Simulation summary

| compound | symmetry | case | functional | result |
|---|---|---|---|---|
| ordered WAl$_{0.5}$Ga$_{0.5}$Se$_{4}$ | Cm, #8 | - | revTPSS | energy relative to the composition-weighted average of WAlSe$_{4}$ and WGaSe$_{4}$ in their C2/m forms 0.593 meV/atom |
| ordered Mg$_{0.75}$Zn$_{0.25}$La | P4/mmm, #123 | neutral $\mathrm{Zn_{La}}$ (14-fold site), 32-site supercell | DFT (r2SCAN) | average outward breathing displacement of the defect's nearest neighbours -0.217 Å; largest host-atom relaxation distance 0.461 Å |